PET-MAD-S 1.6 (machine-learned potential) predicts that InCuF<sub>4</sub> [C2/m] has an average volume per atom of 14 Å^3/atom.